CdZrO3 (Pm-3m) by MACE-MPA-0 (machine-learned potential) (remark: without LO-TO splitting) → highest-frequency Γ mode without LO–TO splitting 595 cm-1